DFT results

Mg4 Pd3 Pt3 Ta2 (P4/mmm) / DFT-HSE06 / average DOS within approximately ±0.4 eV of the Fermi level: 0.346 states/eV per atom